First-principles data

We ran transition-state theory on optB88-vdW//r2SCAN+rVV10 on the reaction WF6 → WF5* + F* at a full inhibitor layer of acetylacetone (enol) (bound by Hacac + NH2* → C5H7O2* + NH3; 3.4 per nm²) on amorphous Si3N4 with 4.3 NH2 and 4.3 NH per nm² (1.16 nm² cell, gas at 10 Pa) (remark: not checked against measurements; from a constrained structure, not a true saddle; its edge-sharing tetrahedra may be unusually reactive; one patch of a glass that a learned potential made; the slab has a lower form; with estimated vibrations) and found that its activation energy for reaction out of the adsorbed state from the Arrhenius equation at 400 °C is 1.60 eV, its log10 of the first-order rate constant for reaction of the adsorbed species, in s⁻¹, at 400 °C is 0.7, its log10(k_rev/s⁻¹) at 400 °C is 6.2 and its log₁₀ of the forward reaction rate per surface site (s⁻¹) at 400 °C, back reaction ignored is -8.4. We ran transition-state theory on rev-vdW-DF2//r2SCAN+rVV10 on the reaction Hf(NMe2)4 → HfC8H24N4(H)* (in which the surface's O-H bond parts, with what it took from the surface in brackets; Hf(NMe2)4 = tetrakis(dimethylamido)hafnium) at a full inhibitor layer of acetylacetone (enol) (bound by Hacac + OH* → C5H7O2* + H2O; 3.3 per nm²), less one molecule per cell, on amorphous HfO2 with 6.7 OH per nm² (1.19 nm² cell, gas at 10 Pa) (remark: not checked against measurements; from a constrained structure, not a true saddle; one patch of a glass that a learned potential made; the top may be a constrained point on the way into the layer; with estimated vibrations) and found that its activation energy for reaction out of the adsorbed state from the Arrhenius equation at 250 °C is 0.56 eV, its log10 of the first-order rate constant for reaction of the adsorbed species, in s⁻¹, at 250 °C is 3.4, its log10(k_rev/s⁻¹) at 250 °C is 11.4 and its log₁₀ of the forward reaction rate per surface site (s⁻¹) at 250 °C, back reaction ignored is -6.7. We ran transition-state theory on r2SCAN+rVV10 on the reaction Hf(NMe2)4 → C8H23HfN4* + H* (by C-H scission, on the surface's metal atoms; Hf(NMe2)4 = tetrakis(dimethylamido)hafnium) at a full inhibitor layer of acetic acid (bound by AcOH → C2H3O2* + ½ H2; 5.6 per nm²) on bare (100) face of TiN (lateral cell area 1.78 nm², under 10 Pa of gas) (remark: not checked against measurements; from a constrained structure, not a true saddle; its electronic state is in doubt; with estimated vibrations) and found that its activation energy for reaction out of the adsorbed state from the Arrhenius equation at 250 °C is 2.97 eV, its log10 of the first-order pre-exponential factor for reaction of the adsorbed species in s⁻¹ at 250 °C is 7.8 and its log10 of the first-order rate constant for reaction of the adsorbed species, in s⁻¹, at 250 °C is -20.8. We ran transition-state theory on rev-vdW-DF2//r2SCAN+rVV10 on the reaction [CH3O3S]* + Ru(tmm)(CO)3 → [CH3O3S]Ru(tmm)(CO)2* + CO (Ru(tmm)(CO)3 = tricarbonyl(trimethylenemethane)ruthenium) at a full inhibitor layer of methanesulfonic acid (bound by MeSO3H + OH* → CH3SO3* + H2O; 3.4 per nm²) on amorphous SiO₂ with 4.1 OH per 100 Å² of surface (lateral cell area 1.45 nm², under 10 Pa of gas) (remark: not checked against measurements; from a constrained structure, not a true saddle; one patch of a glass that a learned potential made; the slab has a lower form; with estimated vibrations) and found that its activation energy for reaction out of the adsorbed state from the Arrhenius equation at 250 °C is 2.32 eV, its log10 of the first-order rate constant for reaction of the adsorbed species, in s⁻¹, at 250 °C is -10.4, its log10(k_rev/s⁻¹) at 250 °C is 8.8 and its log10 of the reaction probability per impingement at T = 250 °C is -23.9.